DFT results

| formula | symmetry | method | remark | result |
|---|---|---|---|---|
| SrSnSe2 | Cm | DFT-LDA | - | volume 28 A^3/atom |
| PdIn | R-3m | r2SCAN meta-GGA | - | density 10.10 g/cm³; average nearest-neighbor distance 2.790 Å; lattice parameter along the a axis 3.151 Å; cell length c 12.69 Å; shortest Pd nearest-neighbor distance 2.790 Å |
| WTeO6 | R-3 | RPA@r²SCAN | - | ΔEf -1.5 eV per atom |
| NaMgAsO4 | I-4 | DFT (PBEsol) | - | volume 15 A^3/atom |
| CaCu4P2 | R-3m | DFT-LDA | doubtful: it includes the strain energy of another functional's geometry | ΔEf -0.5 eV per atom |
| RhCu2Zn3 | P4/mmm | MACE-MPA-0 (machine-learned potential) | - | volume 13 A^3/atom |
| CdHgZn5Te7 | R3m | r²SCAN+D4 | - | calculated Eg (direct) 0.948 eV |
| RbLiZnTe2 | P3m1 | r2SCAN meta-GGA | - | ΔEf -1.0 eV per atom |